DFT results

r2SCAN gives N on O's site in a stack of monoclinic HfO2(010) between TiN(001) electrodes (4.3 Å from the electrode's outer plane at interface 1, in the monoclinic HfO2, at a site bonded to 3 Hf, 9.4×10¹³ per cm²) (remark: one site in one model; includes another atom's leaving its site; includes a wider rearrangement of the stack; not checked against measurements) a formation energy at the metal gate Fermi level, chemical potentials from N2 and O2 molecules of 1.86 eV.